Simulation summary

formula  space group  case  theory  remark  result
Y2Rh3Si  P63/mmc  (10-10) facet, 9.5-Å-thick slab  optB88-vdW  -  calculated energy gap 0.00 eV
RuZn2Si  P63/mmc  (10-10) surface, 6.9 Å film  DFT-PBEsol  doubtful  N(E) within ~0.2 eV of E_F 0.468 states/eV per atom
Ca2MgAu  P4/mmm  (110) facet, 5.1-Å-thick slab  DFT-HSE06  doubtful  N(E) within ~0.2 eV of E_F 0.720 states/eV per atom
Mg3Y2  P4/mmm  (110) surface, 5.3 Å film  HSEsol  -  WF 3.53 eV
Mn5Ir  P-62m  point defect Zn_Mn (next to 2 Ir and 10 Mn), substituted fraction x = 1/30  MS-B86bl  doubtful: it includes the strain energy of another functional's geometry  ΔE_sub 0.53 eV
HfTiZr2Co2Si4  C222  -  DFT-PBEsol  doubtful: it relaxed to a cell whose proportions differ from the given one's by over 8%  enthalpy of mixing ΔH_mix from the I-4m2 end members HfZrCoSi2 and TiZrCoSi2 4.080 meV/atom; polycrystalline Poisson's ratio ν (Hill average) 0.361; longitudinal wave velocity of the polycrystalline aggregate 5.632 km/s; transverse wave speed c_T in a polycrystalline solid 2.627 km/s; Debye temperature (elastic) 352.8 K
Cu3Al2  R-3m  (10-11) facet, 9.3-Å-thick slab  DFT-PBEsol  -  WF 4.41 eV
CuBiO3  Pnma  -  vdW-DF-cx  doubtful: it includes the strain energy of another functional's geometry  ΔE_f -0.91 eV per atom
MgRh2In  P4/mmm  point defect In_Mg^×, supercell size: 32 atoms  DFT-r2SCAN  -  mean outward NN displacement Δr around the defect 0.001 Å; maximum host-atom displacement 0.039 Å
Mg8SbAs3N2  Amm2  -  DFT-r2SCAN  -  mean As–neighbor distance (9 nearest neighbors) 2.908 Å
Be2Sn2P3As  C2  Pb substituting for Sn, 1 in 12  DFT-HSE06  -  ΔE_sub 0.84 eV
Cs2Cu2CrTe4  C2/m  -  DFT-r2SCAN  -  N(E) within ~0.4 eV of E_F 0.392 states/eV per atom; spin polarization near E_F 12.16 %; largest on-site spin moment 3.352 μ_B